First-principles data

| Formula | Space group | Functional | Remark | Harmonic average of the effective mass of holes over crystal directions [m0] |
|---|---|---|---|---|
| KHSO3 | P-1 | LDA | doubtful | 3.422 |
| tetragonal Zn4BeSe5 | I-4 | PBEsol+D3(BJ) | - | 0.275 |